{"formula": "YTaN₂O", "sg": "P4mm", "xc": "WC", "remark": "doubtful: it relaxed to a cell whose proportions differ from the given one's by over 8%", "electron effective mass [m_0]": 0.21}